Computed values

With PBE, we obtain for a neutral Au monovacancy in trigonal AuCu<sub>2</sub> (space group P-3m1) (copper-rich, 27 atoms/cell) a formation energy of 0.52 eV. Calculations on a neutral Mo-on-W antisite (site 2 of 3) in orthorhombic W<sub>3</sub>MoTe<sub>8</sub> (space group Pmm2) (24-site supercell, all Δμ = 0 relative to the elemental phases) with LDA (remark: doubtful: it includes the strain energy of another functional's geometry) yield a formation energy of -0.60 eV.